Computed values

amorphous SiO$_2$ surface with an OH density of 4.1 nm⁻², reaction O-H* + Cu(hfac)2 → O-Cu(hfac)* + Hhfac (Cu(hfac)2 = bis(hexafluoroacetylacetonato)copper), 2.90 nm² cell, gas at 10 Pa by transition-state theory on r²SCAN+rVV10 (remark: not checked against measurements; one patch of a glass that a learned potential made; the slab has a lower form) -> Arrhenius activation energy of desorption of the gaseous product (250 °C) 0.59 eV, log10 of the prefactor of desorption of the gaseous product in s⁻¹ (250 °C) 18.4, log10 of the rate constant of desorption of the gaseous product in s⁻¹ (250 °C) 12.6